Calculated properties

| Crystal | Case | Method | Remark | Overall reaction energy per atom removed [eV] |
|---|---|---|---|---|
| HfF4(100) | reaction Hf* + 4 F* + 3 Zn(C2H5)2(g) → Hf vacancy + HfF(C2H5)3(g) + 3 ZnF(C2H5)(g) at a top Hf atom (originally bonded to 6 F), 1.52 nm² cell | rev-vdW-DF2//r²SCAN+rVV10 | r2SCAN+rVV10 missed its lab check on which materials etch | 6.18 |
| bare α-Al2O3(0001) | reaction Al* + 3 Hhfac(g) → Al vacancy holding 3 H + Al(hfac)3(g) at a top Al atom (originally bonded to 3 O), 1.37 nm² cell | ωB97M-V//r²SCAN+rVV10 | r2SCAN+rVV10 missed its lab check on which materials etch | -3.45 |
| glassy AlF3 | reaction Al* + 3 F* + Ga(NMe2)3(g) → Al vacancy + AlF2(NMe2)(g) + GaF(NMe2)2(g) at a top Al atom (originally bonded to 5 F), simulation cell with a 1.39 nm² cross-section parallel to the surface | HSE06-D3(BJ)//r²SCAN+rVV10 | r2SCAN+rVV10 missed its lab check on which materials etch; one site of one small amorphous model | 4.08 |